| Crystal | Space group | Case | Method | a_iso(¹¹B) [MHz] | ¹¹B anisotropic hyperfine constant b (A∥ = a + 2b) [MHz] | ¹¹B quadrupolar coupling constant C_Q [MHz] | Integrated spin magnetization in the atom's Voronoi volume [electrons] |
|---|---|---|---|---|---|---|---|
| h-BN | P63/mmc, hexagonal | C-C pair (C_N–C_B), at the measured lattice, charge -1, spin 1/2, about C2v symmetry, nucleus: B with 3 N at 1.44 to 1.46 Å, 2.49 Å from the atom with the most spin, mean of 2 alike | PBEsol on HSE06 geometries | 2.08 | 2.20 | 3.07 | 0.035 |